Q: What does r²SCAN+rVV10 give for the band of the symmetric C-H stretch of CH3 bonded to Si (3 modes per cell) at the reacting site before the step O-SiMe3* + InMe3 → O-InMe2* + SiMe4 (earlier: SiMe3(NMe2) binds at O-H and loses NMe2 as HNMe2) on α-cristobalite SiO2(101) surface with 4.9 single silanol groups per nm² (A_cell = 1.6 nm²) (remark: such values missed their lab check in r2SCAN+rVV10)?
A: The mean harmonic wavenumber weighted by IR intensity is 3008 cm-1, the Morse estimate of the anharmonic vibrational wave number is 2882 cm-1 and the harmonic frequency of the deuterated isotopologue (D replacing H) is 2162 cm-1.